First-principles data

Formula; Symmetry; Case; Theory; Remark; Result
monoclinic VCu5; P2/m, monoclinic; -; DFT (LDA); -; theoretical E_gap 0.0 eV
monoclinic Ca2CoTeO6; P2_1/c, monoclinic; indium atom occupying a calcium lattice site (InCa), 1 in 8; r²SCAN+rVV10; -; "net μ_spin per cell 11.07 Bohr magnetons; maximum local spin moment 2.559 Bohr magnetons"
V14PdIr; Pm-3m; -; mBEEF; -; mixing enthalpy with respect to Im-3m V7Ir and Im-3m V7Pd -10.46 meV per atom
monoclinic In3GaAl2As6; Cm, monoclinic; neutral aluminum vacancy defect (VAl) (site 1 of 2), 36-atom cell, from the pure elements; SevenNet-0 (machine-learned potential); -; defect formation energy 2.4 eV
Ba2VS4; P21/m; -; DFT-PBEsol; -; "DOS within ~0.4 eV of EF 0.419 states/eV per atom; spin polarisation of the electronic states near the Fermi level 87.50 %; maximum local spin moment 0.884 Bohr magnetons"
KPF6; R-3; O substituting for F, 16.7% O; optB88-vdW; -; "net μ_spin per cell 1 Bohr magnetons; maximum local spin moment 0.698 Bohr magnetons"
monoclinic MgCd5Zn6S9Se3; Cm, monoclinic; far pair; DFT (r2SCAN); doubtful: the reference from which the result counts may be unsound; energy of the pair relative to the two isolated defects 0.180 eV
Cu4Al3; R-3; -; DFT-PBEsol; -; "cell parameter a 10.96 Å; unit-cell parameter c 5.074 Å"
triclinic Sr3NiAg; P-1, triclinic; neutral native silver interstitial (Ag_i), 30-atom cell, from the pure elements; hybrid DFT (HSE06); doubtful: it includes the strain energy of another functional's geometry; defect formation energy 0.2 eV
monoclinic InAlGa4PAs5; Cm, monoclinic; -; WC+SOC; -; theoretical E_gap 0.4 eV
hexagonal RhCo3; P6_3/mmc, hexagonal; -; DFT (r2SCAN); -; bulk modulus K 231 GPa
monoclinic Ga6P3As2Sb; Pm, monoclinic; neutral phosphorus vacancy defect (VP) (site 2 of 3), 24-atom cell, from the pure elements; hybrid DFT (HSE06); doubtful: it includes the strain energy of another functional's geometry; defect formation energy 3.3 eV